V_O with 2 added H near the a-HfO2/a-In3GaZn2O8 interface, a-In3GaZn2O8 side of interface 1, d = 0.5 Å / HISS (remark: one site in one model; shallow levels aren't counted; the passivant doesn't stay bonded at the defect; a nearby site is lower; a lower state of another sort isn't counted; includes a wider rearrangement of the stack) / stable charge state at the a-In3GaZn2O8 VBM: 4 e / defect charge state with the Fermi level at the conduction band edge of amorphous In3GaZn2O8: 2 e